Calculated properties

Compound & Symmetry & Case & Method & Remark & Result \\
\hline
Ca1 In2 O1 S3 & Cm & on the lattice of CaBi2S3O & GGA-PBEsol & without LO-TO splitting & highest-frequency Γ mode without LO–TO splitting 386 cm⁻¹ \\
Al1 Ga1 N2 & P3m1 & +2.4% biaxial strain in the (10-10) plane & WC & - & calculated energy band gap 2.47 eV \\